Calculated properties

| crystal | system | method | remark | shift of the vacuum level from the unmodified surface, relative to the potential deep in the slab [eV] |
|---|---|---|---|---|
| Si(111), with one F on each top Si atom, after adsorbing 10.4 F per nm² | 1.15 nm² cell | r²SCAN+rVV10 | a rebuilt layer, which a real surface needn't reach; this method missed its lab check on level shifts | -0.33 |
| germanium (100) surface, initially bare with p(2×2) buckled dimers, with 0.8 × 10¹⁴ S atoms/cm² adsorbed | surface unit cell of 1.28 nm² | RPBE//r²SCAN+rVV10 | r2SCAN+rVV10 missed its lab check on level shifts | 0.24 |
| 4H-SiC(11-20) dosed from the pristine state to 3.7 adsorbed HF per nm² | surface unit cell of 1.07 nm² | r²SCAN+rVV10 | this method missed its lab check on level shifts | 0.12 |